Simulation summary

We ran r²SCAN on a V_Pt^{0} center in PtAlO4 (I4_1md) (24-atom supercell, referenced to the pure elements) and found that its formation energy is 8.84 eV.
We ran rVV10 on a sheet of PbBi2S4 (R-3m) (1 layer) and found that its formation energy is -0.50 eV per atom.